orthorhombic PbZrO₃, Fe-on-Pb substitution, on the 4g site with 4 O neighbours at a mean 2.50 Å | r2SCAN with HSE06 band edges (remark: less sure for a partly filled d or f shell; the host's gap is unsure; this method missed its lab check) | transition level above valence band (+2/+1): 0.93 eV | transition level below conduction band (+2/+1): 2.92 eV | transition level above valence band (+1/0): 1.92 eV | transition level below conduction band (+1/0): 1.94 eV | transition level above valence band (0/-1): 3.08 eV | transition level below conduction band (0/-1): 0.77 eV
a-GaZnO (Ga:Zn = 1:1), H atom (neighbours Ga at 1.59 Å (which has 2 O), Ga at 1.86 Å (4 O); nearest O at 2.41 and 2.47 Å) at an O vacancy with one H 2.4 Å away (charge -1; as H on metal; the missing O was bonded to 1 Ga and 2 Zn; the metals nearest to the vacant site are Ga at 1.4 Å, Zn at 1.6 Å, Zn at 1.7 Å, Ga at 3.3 Å and Ga at 3.4 Å) | HSE06 on r2SCAN geometries (remark: such values missed their lab check, which had only other elements; a learned potential made the glass; metals trap two of the electrons) | quadrupole coupling C_Q of ²H: 0.079 MHz | field-gradient asymmetry η: 0.31